Compound & Symmetry & Case & Functional & Remark & Result \\
\hline
layer of adsorbed CH3C(NCH3)2 on the Co/Si-terminated CoSi(100) slab & - & 1.17 nm² cell, Me-amd: N,N'-dimethylacetamidinate & RPBE//rev-vdW-DF2 & not checked against measurements; at best metastable in rev-vdW-DF2; a forced packing, past saturation & mean formation energy per adsorbate at 5.1 per nm², referenced to CH$_{4}$(g), NH$_{3}$(g) and H$_{2}$(g) 7.49 eV \\
oxygen vacancy in TiN(001)/a-Ta$_{2}$O$_{5}$/TiN(001) stack (+5.2 O/nm²) & - & interface 2, 1.9 Å from the electrode's outermost plane, site bonded to 1 Ta and 1 Ti, 8.6×10¹³ /cm² & LAK & one site in one model; only metastable here; only its sign was checked against measurements & electron Schottky barrier shift (positive if the effective work function rises) -0.24 eV \\
amorphous InGaZnO4 of low density (5.24 g/cm³) & - & Ga atom (bonded to 4 O; 2.76 Å from the defect) at interstitial H (charge -1; as H on metal; nearest metals In at 1.8 Å, In at 1.9 Å, Zn at 2.6 Å, Ga at 2.8 Å and In at 3.4 Å) & LAK on r²SCAN geometries & such values missed their lab check; a learned potential made the glass; usually not the lowest form at this charge; includes a lasting rearrangement of the glass; the sign means little, as η is near 1 & ⁷¹Ga quadrupolar coupling constant C_Q 15.4 MHz \\
CH$_{3}$NH* → CH$_{2}$NH* + H* on Mo(110) & - & - & harmonic transition-state theory on rev-vdW-DF2 & this method missed its lab check on barriers & base-10 logarithm of the forward reaction rate constant in s⁻¹ at 200 °C 7.3; base-10 logarithm of the forward reaction rate constant in s⁻¹ at 300 °C 8.2; base-10 logarithm of the forward reaction rate constant in s⁻¹ at 400 °C 8.9; log₁₀(k_−1/s⁻¹), reverse step, per site with θ = 1 for each reacting adsorbate, T = 300 °C 2.1 \\
amorphous Si$_{3}$N$_{4}$ film surface with NH$_{2}$ and NH site densities of 4.3 and 4.3 nm⁻², respectively & - & reaction [C7H5O2]* + MoO2Cl2 → Cl* + [C7H5O2]MoO2Cl at a full inhibitor layer of benzoic acid (bound by PhCOOH + NH2* → C7H5O2* + NH3; 4.3 per nm²), less one molecule per cell,, 10 Pa gas pressure, 1.16 nm² cell & transition-state theory on r²SCAN+rVV10 & not checked against measurements; from a constrained structure, not a true saddle; its edge-sharing tetrahedra may be unusually reactive; one patch of a glass that a learned potential made; the slab has a lower form; the true top may be higher; with estimated vibrations & common logarithm of the net per-site reaction rate in s⁻¹ at 250 °C, competition from other reactions ignored -8.5; common logarithm of the net per-site reaction rate in s⁻¹ at 400 °C, competition from other reactions ignored -6.8; common logarithm of the net per-site reaction rate in s⁻¹ at 550 °C, competition from other reactions ignored -5.6 \\
vacancy-compensated Sr-doped Pca2₁ ZrO$_{2}$, Sr on 3.12% of cation sites and vacancies on 1.56% of O sites & - & film orientation (001), -1% biaxial strain, Zr$_{31}$SrO$_{63}$ simulation cell, one quasi-random structure & r²SCAN+rVV10 & - & effective coordination number of Sr 6.3; mean bond length around Sr 2.435 angstrom; effective coordination number of Zr 6.7; mean bond length around Zr 2.136 angstrom; effective coordination number of O 3.4; mean bond length around O 2.136 angstrom \\
Nb$_{5}$Si$_{3}$B & P6$_{3}$/mcm & r²SCAN geometry & PBEsol & - & (ρ₀λ)_a, constant mean free path 17.3 ×10⁻¹⁶ Ω m²; c-axis ρ₀λ figure of merit in the constant-mean-free-path approximation 14.3 ×10⁻¹⁶ Ω m²; ρλ (constant λ, from direction-averaged σ) 16.2 ×10⁻¹⁶ Ω m² \\
gaseous FeI2(CO)3 & - & name: tricarbonyldiiodoiron & ωB97M-V//ωB97X-D3(BJ) & a ground state's spin is unsure & ΔE$_{relax}$ (anion, neutral geometry → anion geometry) -0.55 eV \\